DFT results

At the ωB97M-V/SMD//B3LYP-D4 level, Sc–O bond scission in ScCl2(H2O)-OSc(OH)2(H2O), a molecular model of Sc2O3, via acidic hydrolysis with H3O⁺ in water (3 further explicit waters, etchant at 1 mol/L, hydrolysis) (remark: this method missed its lab check; the change with temperature is unreliable; the metal has fewer neighbors than in many solids, so may react far more easily than its film; the metal may hold too few waters; ωB97M-V's barriers on metals are below measured ones; forms with a further bridge, which can be much lower, were left out) shows a maximum Gibbs energy rise from the reactants or any minimum to a later transition state at 80 °C of 60.8 kJ mol⁻¹, a log10 of the reaction rate per bond in 1/s from the Eyring equation at 80 °C with 1 M etchant of 3.9, a maximum Gibbs energy rise from the reactants or any minimum to a later transition state at 160 °C of 63.2 kJ mol⁻¹ and a log10 of the reaction rate per bond in 1/s from the Eyring equation at 160 °C with 1 M etchant of 5.3.

According to r2SCAN+rVV10, the etch step *HfF4 + *O + HF(g) + HF(g) → *HfF4-F + *O-H + HF(g) (HF splitting its H-F bond over HfF4 and O, with a second HF as the proton's relay) on fluorinated monoclinic HfO2(-111), with 18.3 F per nm² (at a site where one Hf atom starts bonded to O at 1.96, O at 1.98, O at 2.22, F at 2.01, F at 2.05, F at 2.14, F at 2.34 Å, 1.31 nm² cell) (remark: not checked against measurements; a better way to the gas may need less; the product is barely a minimum; the surface is metastable, as it has a lower form) has an energy to desorb the gaseous product of 0.56 eV.

According to r2SCAN+rVV10, the ligand transfer F* + Ga(CH3)3 → CH3* + GaF(CH3)2, which hands CH3 to a top Sn atom (originally bonded to 6 F) on SnF4(001) slab (1.65 nm² cell) has a ΔZPE of the transition state relative to the separated reactants of 0.08 eV and a ZPVE correction to ΔE_rxn (separated products relative to separated reactants) of 0.04 eV.

At the r2SCAN meta-GGA level, an In atom (bonded to 5 O; to 6 O without the defect; 2.39 Å from the defect) at an O vacancy (charge 0; the missing O was bonded to 3 In and 2 Zn; nearest metals In at 1.5 Å, In at 2.3 Å, In at 2.4 Å, Zn at 2.4 Å and Zn at 2.5 Å) in non-crystalline In–Ga–Zn oxide with [In]:[Ga]:[Zn] = 4:1:1 (remark: such values missed their lab check, which had only other elements; a learned potential made the glass) shows a ¹¹⁵In C_Q of -108 MHz and an EFG tensor asymmetry of 0.78.